Simulation summary

Calculations on SrPbF4 (space group P4/nmm) with r2SCAN+rVV10 yield a hole self-trapping energy of 1.38 eV, a depth of the self-trapped hole's level of 2.97 eV and a hole hopping barrier of 0.41 eV. Calculations on CaAgP<sub>3</sub>O<sub>9</sub> (space group P-1) with r2SCAN meta-GGA yield a hole self-trapping energy of 1.08 eV and a depth of the self-trapped hole's level of 2.29 eV. With r2SCAN meta-GGA, we obtain for Ba<sub>2</sub>As<sub>2</sub>O<sub>7</sub> (barium pyroarsenate) (space group Pnma) a hole self-trapping energy of 0.84 eV and a depth of the self-trapped hole's level of 2.29 eV. With r2SCAN meta-GGA, we obtain for beta-lithium sulphate a hole self-trapping energy of 1.14 eV and a depth of the self-trapped hole's level of 2.71 eV. With r2SCAN meta-GGA, we obtain for Cs<sub>3</sub>SbO<sub>4</sub> (space group P2<sub>1</sub>/m) a hole self-trapping energy of 0.73 eV and a depth of the self-trapped hole's level of 1.83 eV. Calculations on RbAl(SeO<sub>3</sub>)<sub>2</sub> (space group R-3m) with r2SCAN meta-GGA yield a hole self-trapping energy of 0.81 eV and a depth of the self-trapped hole's level of 2.21 eV. With r2SCAN meta-GGA, we obtain for BaBeSiO<sub>4</sub> (space group P6<sub>3</sub>) a hole self-trapping energy of 0.71 eV and a depth of the self-trapped hole's level of 1.91 eV. With r2SCAN meta-GGA, we obtain for BeMoO<sub>4</sub> (beryllium molybdate) (space group P3<sub>1</sub>21) a hole self-trapping energy of 0.48 eV and a depth of the self-trapped hole's level of 1.40 eV. Calculations on RbGaMo<sub>2</sub>O<sub>8</sub> (space group P-3m1) with r2SCAN meta-GGA yield a hole self-trapping energy of 0.54 eV and a depth of the self-trapped hole's level of 1.49 eV. With r2SCAN meta-GGA, we obtain for cubic STO (space group Pm-3m) a hole self-trapping energy of 0.16 eV and a depth of the self-trapped hole's level of 0.99 eV. Calculations on BaBr<sub>2</sub>·H<sub>2</sub>O (space group P2<sub>1</sub>/m) with r2SCAN meta-GGA yield a hole self-trapping energy of 0.80 eV and a depth of the self-trapped hole's level of 2.31 eV. With r2SCAN+rVV10, we obtain for Mg<sub>3</sub>O<sub>2</sub>(OH)<sub>2</sub> (space group R-3m) a hole self-trapping energy of 0.64 eV and a depth of the self-trapped hole's level of 2.06 eV.